{"compound": "NbTa2Na3O9", "space_group": "P-3m1", "method": "DFT-LDA", "remark": "doubtful: it includes the strain energy of another functional's geometry", "heat of formation [eV/atom]": -2.89}
{"compound": "AgCaP(10-10) slab", "space_group": "P-62m", "system": "18.0 Å film", "method": "DFT (PBEsol)", "E_surf [J/m2]": 1.12}
{"compound": "Mn8Ru4Si3Ge", "space_group": "P-43m", "method": "SevenNet-l3i5 (machine-learned potential)", "polycrystalline transverse sound velocity [km s⁻¹]": 2.240, "Debye temperature (elastic) [K]": 327.0}
{"compound": "MoW2NbSe8", "space_group": "Pmm2", "system": "neutral Se-on-W antisite (SeW) (site 2 of 2), 24-atom cell", "method": "GFN1-xTB (tight binding)", "D(E) averaged from about 0.4 eV below to about 0.4 eV above EF [states/eV per atom]": 0.505}
{"compound": "Zr2SeTe3", "space_group": "P3m1", "system": "neutral Te vacancy (site 3 of 3), 24-atom cell, from the pure elements", "method": "PBE+D3(BJ)", "E_form [eV]": 3.14}
{"compound": "Mo3VN4", "space_group": "P63/mmc", "method": "MACE-MPA-0 (machine-learned potential)", "mean atomic volume [Å³ per atom]": 9.7}
{"compound": "CoNiB", "space_group": "Ima2", "method": "PET-OMat-S (machine-learned potential)", "heat of formation [eV/atom]": -0.24}
{"compound": "Sn2Ge6S3Se5", "space_group": "Pm", "system": "two-dimensional (2D) nanosheet, 2 layers", "method": "rSCAN", "computed E_gap [eV]": 1.11}